Calculated properties

At the a mean-field microkinetic model on rev-vdW-DF2 (worse than guessing on published processes) level, thermal atomic layer deposition of Rh on Rh(211) using CpRh(CO)2 and NH3 (doses: 10 Pa for 2 s then 100 Pa for 10 s, with 5 s purges) (remark: this model missed its lab check; every site acts as a step edge in the model; the precursor already loosens a ligand as it lands; the model has no sink for the precursor's carbon, so any that stays limits growth; no sign that the precursor is stable; rests on which adsorbates are assumed to crowd each other; the precursor may go on decomposing, so the real window may end far lower; the film may be impure) shows an ALD window upper limit (scan range 50–400 °C) of 400 °C.
According to a mean-field microkinetic model on optB88-vdW//rev-vdW-DF2 (worse than guessing on published processes), Ir thermal ALD process IrH(PF3)4/O3/H2 on Ir(111) (doses: 10 Pa for 2 s then 100 Pa for 10 s then 100 Pa for 10 s, with 5 s purges) (remark: this model missed its lab check; saturation is unsure, as dense layers rebuild the surface; the window has gaps; near this end, the outcome rests on a by-product's vapour pressure, which is very unsure; near this end, growth that counts as self-limited may still rise with the dose) has an ALD window upper limit (scan range 50–400 °C) of 300 °C.
At the a mean-field microkinetic model on optB88-vdW//rev-vdW-DF2 (worse than guessing on published processes) level, the Ru(MeCp)2/purge/O2/purge thermal ALD process for Ru on Ru(0001) (doses: 10 Pa for 2 s then 100 Pa for 10 s, with 5 s purges) (remark: this model missed its lab check; the model has no sink for the precursor's carbon, so any that stays limits growth; no sign that the precursor is stable) shows an ALD window upper limit (scan range 50–400 °C) of 400 °C.
According to a mean-field microkinetic model on r2SCAN+rVV10//rev-vdW-DF2 (worse than guessing on published processes), Mo thermal ALD process MoF5/CH3CH2I/H2 on Mo(110) (doses: 10 Pa for 2 s then 100 Pa for 10 s then 100 Pa for 10 s, with 5 s purges) (remark: this model missed its lab check; near this end, growth that counts as self-limited may still rise with the dose) has an ALD window upper limit (scan range 50–400 °C) of 400 °C.